First-principles data

amorphous InGaZnO$_4$ generated with a cooling rate of 270 K/ps, O atom (bonded to 2 Ga and 1 Zn; 3.69 Å from the defect) at interstitial H (charge +1; as a hydroxyl; nearest metals Ga at 2.6 Å, Zn at 2.7 Å, In at 2.7 Å, In at 3.0 Å and In at 3.0 Å); HSE06 on r²SCAN geometries (remark: such values missed their lab check; a learned potential made the glass; includes a lasting rearrangement of the glass); quadrupole coupling C_Q of ¹⁷O 4.77 MHz
amorphous In-Ga-Zn oxide (In:Ga:Zn = 1:1:2), O atom (bonded to 2 Ga and 1 Zn; 3.66 Å from the defect) at interstitial H (charge +1; as a hydroxyl; nearest metals Ga at 2.4 Å, Zn at 2.6 Å, Zn at 2.8 Å, Ga at 2.8 Å and In at 3.0 Å); DFT-r2SCAN (remark: such values missed their lab check; a learned potential made the glass); quadrupole coupling C_Q of ¹⁷O -3.99 MHz; field-gradient asymmetry η 0.87